Task: estimate the r2SCAN on r2SCAN+rVV10 geometries result for a freestanding ZrO2 membrane with (001) faces and 6 cation layers, derived from the tetragonal P42/nmc polymorph (indexed with a = 3.6 Å, b = 3.6 Å, c = 5.2 Å, coverage of 2 H2O per 26 Å² on each surface) (remark: the same calculation in r2SCAN+rVV10 missed its lab check; the film left that phase as it relaxed, and what it became depends on the search).
Answer: E_ads per H2O on the clean slab (negative if exothermic) -1.348 eV